DFT results

Compound & Space group & Case & Method & Result \\
\hline
Li2PdO2 & Immm, orthorhombic & on the lattice of Li2CuO2 & r2SCAN meta-GGA & mean distance to the closest neighbouring atom 1.908 angstrom; avg. NN distance at the Pd site (4 neighbors) 2.015 angstrom \\
ZrC & Fm-3m, cubic & on the lattice of TaC & GGA-PBE & mean distance to the closest neighbouring atom 2.237 angstrom; avg. NN distance at the Zr site (6 neighbors) 2.237 angstrom \\
ordered In0.5Ga0.5S0.5Se0.5 & - & isolated sheet, -1.5% biaxial strain in its plane & DFT-LDA & mean distance to the closest neighbouring atom 2.460 angstrom; vertical distance between the top and bottom atoms 5.030 angstrom; d_min(In–first shell) 2.557 angstrom; longest In–X distance (X = first-shell neighbor) 2.566 angstrom \\
Ga3PO7 & R3m, rhombohedral & +3% biaxial strain in the (0001) plane, other dimensions held & GGA-PBE & mean distance to the closest neighbouring atom 1.760 angstrom; d_min(O–first shell) 1.538 angstrom; longest O–X distance (X = first-shell neighbor) 1.951 angstrom \\
GaAlO3 & R3c, rhombohedral & +1.5% biaxial strain in the (10-10) plane, other dimensions held & GGA-PBEsol & mean distance to the closest neighbouring atom 1.902 angstrom; d_min(Al–first shell) 1.891 angstrom; longest Al–X distance (X = first-shell neighbor) 1.999 angstrom \\
ZnTiWO6 & Cm, monoclinic & +2% uniaxial strain along [100], other dimensions held & DFT-LDA & mean distance to the closest neighbouring atom 1.827 angstrom; d_min(O–first shell) 1.753 angstrom; longest O–X distance (X = first-shell neighbor) 2.158 angstrom \\
CaMnS3 & P63mc & on the lattice of SrMnS3 & GGA-PBE & mean distance to the closest neighbouring atom 2.433 angstrom; avg. NN distance at the Ca site (12 neighbors) 3.358 angstrom \\
HfSn3O8 & P2/m, monoclinic & +2.4% biaxial strain in the (001) plane, other dimensions held & GGA-PBEsol & mean distance to the closest neighbouring atom 2.104 angstrom; d_min(Hf–first shell) 2.100 angstrom; longest Hf–X distance (X = first-shell neighbor) 2.109 angstrom \\
TiSi & Cmmm, orthorhombic & +1.6% uniaxial strain along [001], other dimensions held & GGA-PBEsol & mean distance to the closest neighbouring atom 2.639 angstrom; d_min(Si–first shell) 2.639 angstrom; longest Si–X distance (X = first-shell neighbor) 2.820 angstrom \\
MnInAl & Fmmm & -2.4% biaxial strain in the (010) plane, other dimensions held & GGA-PBEsol & mean distance to the closest neighbouring atom 2.550 angstrom; d_min(In–first shell) 2.632 angstrom; longest In–X distance (X = first-shell neighbor) 3.181 angstrom \\
Pt2NiPdGe2Si2 & Pm, monoclinic & +6.75% shear strain between [100] and [001] & GGA-PBEsol & mean distance to the closest neighbouring atom 2.392 angstrom; d_min(Ge–first shell) 2.365 angstrom; longest Ge–X distance (X = first-shell neighbor) 2.655 angstrom \\
ordered AlTe0.5Se0.5 & - & isolated sheet, on the lattice of Ga2TeSe & GGA-PBE & mean distance to the closest neighbouring atom 2.579 angstrom; vertical distance between the top and bottom atoms 4.993 angstrom; avg. NN distance at the Al site (4 neighbors) 2.594 angstrom \\
ordered PbS0.5Se0.25Te0.25 & Cmmm, orthorhombic & +2% uniaxial strain along [010], other dimensions held & GGA-PBEsol & mean distance to the closest neighbouring atom 3.033 angstrom; d_min(Se–first shell) 2.981 angstrom; longest Se–X distance (X = first-shell neighbor) 3.057 angstrom \\
GeSi6C7 & R3m, rhombohedral & +1% uniaxial strain along [11-20], other dimensions held & GGA-PBE & mean distance to the closest neighbouring atom 1.904 angstrom; d_min(C–first shell) 1.885 angstrom; longest C–X distance (X = first-shell neighbor) 2.006 angstrom \\
Zn2TiMnO6 & P4/mmm, tetragonal & on the lattice of Cd2TiMnO6 & GGA-PBE & mean distance to the closest neighbouring atom 2.021 angstrom; avg. NN distance at the Zn site (12 neighbors) 2.713 angstrom \\
RhO2 & P4_2/mnm, tetragonal & +2.25% uniaxial strain along [110], other dimensions held & GGA-PBEsol & mean distance to the closest neighbouring atom 1.956 angstrom; d_min(O–first shell) 1.937 angstrom; longest O–X distance (X = first-shell neighbor) 1.983 angstrom \\